Simulation summary

Task: estimate the r2SCAN, harmonic result for Sm3Ga5SiO14 (P3) (element: Sm).
Answer: square root of the one-axis MSD of samarium atoms at 298 K calculated with the r²SCAN functional 0.076 Å